According to r2SCAN, AlB3As4 (R3m) (+2% uniaxial strain along [1-100]) has a strain energy per atom of 4.249 meV atom⁻¹ and a uniaxial tensile stress (negative in compression) of 4.286 GPa.

At the HISS level, PSiZr₃ (Cmcm, no. 63) shows a N(E) within ~0.2 eV of E_F of 0.464 states/eV per atom.

At the SevenNet-0 (machine-learned potential) level, InO₈Ta₂Y (P2, no. 3) shows a cell volume per atom of 13 Å^3/atom.

At the r2SCAN+SOC level, B₂CRh₂Y (I4/mmm, no. 139) (P = 20 GPa) shows a N(E) within ~0.2 eV of E_F of 0.301 states/eV per atom.

At the r2SCAN level, ordered Al₀.₅Ga₁.₅Sn₂O₇ (P1, no. 1) shows a directionally averaged hole effective mass (harmonic mean) of 1.504 m₀.

According to WC, BaCaBiBr (R-3m) (-3% uniaxial strain along [1-100]) has a directionally averaged hole effective mass (harmonic mean) of 1.078 m₀.

According to DD-RSH-CAM, C₈H₁₀ClN₃O (P1̄, no. 2) (P = 1.5 GPa) has a computed minimum direct band gap of 5.085 eV.

According to PBEsol, InPd₈Sn₂ (C2/m, no. 12) has a Θ_D (elastic) of 249.9 K.

At the rSCAN level, GaMn₂NPd (P4/mmm, no. 123) (remark: not the ground state; doubtful: it relaxed to a cell whose proportions differ from the given one's by over 8%) shows a N(E) within ~0.2 eV of E_F of 0.526 states/eV per atom, a DOS spin polarization near E_F of -4.81 % and a largest on-site spin moment of 3.582 Bohr magnetons.

According to SOGGA, NbNi₂ (Immm, no. 71) (remark: without LO-TO splitting) has a highest optical phonon frequency at Γ of 250 cm^-1.

At the r2SCAN level, C₃Ca₂ (Pnnm, no. 58) shows an E_f of -0.3 eV per atom.

At the SCAN0 level, InGa5P2Sb4 (P3m1) (at 4 GPa) (remark: doubtful) shows a computed minimum direct band gap of 0.471 eV.